Calculated properties

When Ra2ErO3Cl (space group P4/nmm) is calculated with r²SCAN, the volume is 21.3 Å³ per atom.

We ran r2SCAN+rVV10 on ScGe3 (space group Cmcm) and found that its bulk modulus is 89 GPa.